YSc3In2N6 in Cm, -1.5% uniaxial strain along [100] by DFT (PBE) -> volume 13 Å³/atom
rhombohedral GaAlNSb in R3m, P = 2 GPa by PBE+D3(BJ) -> volume 17 Å³/atom